| Crystal | Space group | Case | Theory | Result |
|---|---|---|---|---|
| wurtzite-stannite Ag2HgSnSe4 | - | +2% strain applied along the [001] axis | r²SCAN | E_strain 1.912 meV atom⁻¹; uniaxial stress (tension positive) 1.112 GPa |
| Cu2 Ta1 V3 | P-1 | - | r²SCAN | average volume per atom 14 A^3/atom |